O/Ir(111) with 5.2 O atoms nm⁻² adsorbed on the originally clean surface, 0.76 nm² surface cell
functional: r2SCAN+rVV10
remark: from a provisional projection
initial-state average ICOHP of the back bonds to Ir left unbroken, for surface Ir that gains 1 added O neighbours: -1.53 eV
⟨ICOHP⟩ of intact Ir–Ir backbonds, after modification, surface Ir with 1 added O: -1.39 eV